Crystal & System & Method & Shortest C–Te bond length, q = +4 [Å] & Shortest C–Te bond length, q = +3 [Å] & Shortest C–Te bond length, q = +2 [Å] & Shortest C–Te bond length, q = -2 [Å] \\
\hline
rhombohedral Bi$_2$Te$_3$ & C$_{\mathrm{i}}$ defect & r2SCAN+rVV10 & 2.21 & 2.10 & 2.23 & 2.12 \\